DFT results

CF2(ads) on clean Ir(111), non-dissociative adsorption, θ = 0.98 nm⁻²
functional: vdW-DF2
shortest bond from adsorbate C to surface Ir: 2.10 Å